When LaYCo2C2 in P-4m2 (element: C, hole: whole) is calculated with r2SCAN, with a whole hole, the cross-section at the first peak of the C K edge with a whole hole is 1.646 Mb.